Computed values

β-Si3N4(0001) with 6.0 NH2 and 6.0 NH per nm², etch step (*N)2(*NH)Ge(NH2) + HCl(g) → (*N)2(*NH)GeCl + NH3(g) (HCl replacing NH2; Ge in place of the reacting Si atom), 1.50 nm² cell by r2SCAN+rVV10 (remark: the saddle covers only a later part of the step; charges from the smooth valence density) -> Bader charge of the reacting Ge atom at the transition state 2.06 e, Bader charge of the reacting N atom at the transition state -1.30 e, Bader charge of the reacting Cl atom at the transition state -0.66 e, Bader charge of the reacting H atom at the transition state 0.46 e